Q: What does rev-vdW-DF2 give for the AlBr₃/Mo(111) adsorption system (remark: some starts fell apart, so it may be short-lived)?
A: The shortest adsorbate-to-substrate Al–Mo bond distance is 2.67 Å, the shortest adsorbate-to-substrate Br–Mo bond distance is 2.58 Å and the r(Al–Br) within the adsorbate is 2.58 Å.